* O2Zr (P42/nmc), (100) slab, film thickness 9.0 Å: LDA electron affinity 2.73 eV; vs experiment: O2Zr (phase not stated): electron affinity = 2.07 eV
* perovskite-type NbO3Rb (Amm2), neutral Rb vacancy (V_Rb), 30-atom simulation cell: PBEsol computed widest gap near the Fermi level 2.238 eV, computed gap between filled and empty levels 0.000 eV
* CSiV2 (R-3m), (11-20) slab, film thickness 5.7 Å: r2SCAN work function 3.93 eV
* Al4C5Hf2 (R-3m), C-site N (N_C) (next to 6 Hf), with 6.67% nitrogen: PBEsol density of states within about 0.4 eV of the Fermi level 0.129 states/eV per atom